crystal, case, method, remark, result
O_i near the a-Al₂O₃/bixbyite In₂O₃(001) interface, "0.0 Å into the amorphous Al2O3 from interface 2, bonded to 1 Al + 1 In + 1 O at charge +2, bonded to 4 In at charge -2", hybrid DFT (HSE06), one site in one model; the defect moves or rebonds away from this site; its depth differs with its charge; this method missed its lab check, "one third of the trace of the 17O hyperfine tensor A, atom with the most spin, charge state -1 -51.3 MHz"
zinc on the hafnium site near the interface of a-HfO₂ on a-In₃GaZn₂O₈, "site in the amorphous HfO₂ film, 1.7 Å off interface 2, CN = 6 (O)", hybrid DFT (HSE06), one site in one model; this method missed its lab check, "one third of the trace of the 17O hyperfine tensor A, atom with the most spin, charge state +1 -46.3 MHz"
O_i near the a-La₂O₃/a-SiO₂ interface, "interface 1, 4.4 Å inside the a-La₂O₃, the +2 charge state binding to 2 La and 1 Si, the -2 state to 2 La and 1 Si", hybrid DFT (HSE06), one site in one model; the defect moves or rebonds away from this site; its depth differs with its charge; this method missed its lab check, "one third of the trace of the 17O hyperfine tensor A, atom with the most spin, charge state +1 -72.8 MHz"
interstitial O near the interface of amorphous Al2O3 on amorphous In3GaZn2O8, "2.2 Å into the amorphous Al2O3 from interface 1, bonded to 1 Al + 1 In + 1 O at charge +2, bonded to 2 Al + 1 In at charge -2", hybrid DFT (HSE06), one site in one model; this method missed its lab check, "one third of the trace of the 17O hyperfine tensor A, atom with the most spin, charge state -1 -55.3 MHz"
Sn on In's site with added F near the interface of amorphous HfO2 on amorphous In2O3, 3.0 Å into the amorphous In2O3 from interface 1, hybrid DFT (HSE06), one site in one model; this method missed its lab check, "one third of the trace of the 17O hyperfine tensor A, atom with the most spin, charge state +1 -36.7 MHz"
interstitial O near the interface of amorphous HfO2 on amorphous InGa3Zn2O8, "3.1 Å into the amorphous HfO2 from interface 1, bonded to 1 Hf + 2 O at charge +2, bonded to 4 Hf at charge -2", hybrid DFT (HSE06), one site in one model; its depth differs with its charge; this method missed its lab check, "one third of the trace of the 17O hyperfine tensor A, atom with the most spin, charge state -1 -55.2 MHz"
zinc on the hafnium site near the interface of a-HfO₂ on a-InGaZn₄O₇, "site in the amorphous HfO₂ film, 1.0 Å off interface 2, CN = 7 (O)", hybrid DFT (HSE06), one site in one model; this method missed its lab check, "one third of the trace of the 17O hyperfine tensor A, atom with the most spin, charge state +1 -49.7 MHz"
interstitial O near the interface of HfO2/SiO2 on Si(001), "0.1 Å into the amorphous SiO2 from interface 2, the first interface of SiO2 with HfO2, bonded to 1 Hf + 1 O + 1 Si at charge 0, bonded to 1 Hf + 1 Si at charge -2", hybrid DFT (HSE06), one site in one model; its depth differs with its charge; this method missed its lab check, "one third of the trace of the 17O hyperfine tensor A, atom with the most spin, charge state -1 -62.5 MHz"
O_i near the a-Al₂O₃/a-InGaZn₄O₇ interface, "4.4 Å inside a-Al₂O₃ from interface 1, Al coordination number 3 (q = +2) and 4 (q = -2)", hybrid DFT (HSE06), one site in one model; this method missed its lab check, "one third of the trace of the 17O hyperfine tensor A, atom with the most spin, charge state -1 -50.3 MHz"